Simulation summary

At the r2SCAN+U level, monoclinic Ni₄TiGeO₈ (space group Cm) shows a site magnetic moment (max.) of 1.65 Bohr magnetons, a Js of 0.32 T and an energy gain of the FM state over the most stable alternative spin configuration of -17 meV per magnetic atom. At the r²SCAN level, orthorhombic La₂GeSi₂ (space group Cmcm) (remark: the magnetic order is undecided) shows a site magnetic moment (max.) of 0.13 Bohr magnetons, a Js of 0.04 T and an absolute value of the spin polarization at EF of 29 %. At the r2SCAN+U level, orthorhombic Cu₃InO₆ (space group Cmmm) shows a site magnetic moment (max.) of 0.94 Bohr magnetons, a Js of 0.00 T and an energy gain of the FM state over the most stable alternative spin configuration of -26 meV per magnetic atom. At the r2SCAN+rVV10 level, orthorhombic CoSeI (space group Pmmn) (remark: the magnetic order is undecided) shows a site magnetic moment (max.) of 0.22 Bohr magnetons, a Js of 0.01 T and an energy gain of the FM state over the most stable alternative spin configuration of 1 meV per magnetic atom. At the r²SCAN level, Ba2NiReO6 (space group Fm-3m) (remark: the magnetic order is undecided) shows a site magnetic moment (max.) of 1.69 Bohr magnetons and an absolute value of the spin polarization at EF of 0.00 %. When Ba2NiReO6 (six-layer hexagonal, P3m1) is measured, the ordered moment is 1.6 μB (for Ni, along c, neutron powder diffraction). According to r²SCAN, B2 YbRu has a site magnetic moment (max.) of 0.64 Bohr magnetons, a Js of 0.00 T, an absolute value of the spin polarization at EF of 0.00 % and an energy gain of the FM state over the most stable alternative spin configuration of -11 meV per magnetic atom. At the r²SCAN level, Ti2Co3Sn2 (space group P-4m2) (remark: the magnetic order is undecided) shows a site magnetic moment (max.) of 1.41 Bohr magnetons, a Js of 0.22 T, an absolute value of the spin polarization at EF of 2 % and an energy gain of the FM state over the most stable alternative spin configuration of 0.0 meV per magnetic atom. According to r2SCAN+U, monoclinic In₂V₂O₇ (space group C2/m) (remark: the magnetic order is undecided) has a site magnetic moment (max.) of 0.87 Bohr magnetons, a Js of 0.16 T and an energy gain of the FM state over the most stable alternative spin configuration of 0.0 meV per magnetic atom. According to r²SCAN, monoclinic Ba₄Ir₃O₁₀ (space group P2₁/c) (remark: the magnetic order is undecided) has a site magnetic moment (max.) of 0.20 Bohr magnetons, a Js of 0.05 T, an absolute value of the spin polarization at EF of 94 % and an energy gain of the FM state over the most stable alternative spin configuration of -1 meV per magnetic atom. According to r²SCAN, cubic Co₅Al₈ (space group I4̄3m) has a site magnetic moment (max.) of 1.22 Bohr magnetons, a Js of 0.00 T, an absolute value of the spin polarization at EF of 0.00 % and an energy gain of the FM state over the most stable alternative spin configuration of -30 meV per magnetic atom. According to r²SCAN, Fe13Ir3 (space group Pm-3m) has a site magnetic moment (max.) of 2.99 Bohr magnetons, a Js of 2.28 T, an absolute value of the spin polarization at EF of 28 % and an energy gain of the FM state over the most stable alternative spin configuration of 147 meV per magnetic atom. At the r²SCAN level, antiperovskite Mn₃CuN (remark: the magnetic order is undecided) shows a site magnetic moment (max.) of 3.18 Bohr magnetons, a Js of 2.04 T, an absolute value of the spin polarization at EF of 6 % and an energy gain of the FM state over the most stable alternative spin configuration of 2 meV per magnetic atom. Measurements on Mn3CuN (tetragonal, P4/mmm) find an ordered moment of 2.85 μB (for Mn, Mn I and II sites, approximate).